Computed values

HSE06+BSE run on zinc metagermanate ilmenite finished: refractive index at 589 nm with excitons = 1.992
HSE03 run on MgHfAg₄ in No. 65 finished: density of states within about 0.4 eV of the Fermi level = 0.349 states/eV per atom
rev-vdW-DF2 run on Ti₂In₂N in No. 166 finished: energy of formation = -0.93 eV per atom
HSE06 run on RhCuAg4 in Pmmm finished: density of states within about 0.2 eV of the Fermi level = 0.275 states/eV per atom, spin polarisation near the Fermi level = -22.24 %, shear modulus (Hill average) = 32.21 GPa, Young's modulus (Hill average) = 87.80 GPa, largest spin moment on one atom = 1.026 μB, Poisson's ratio (Hill average) = 0.363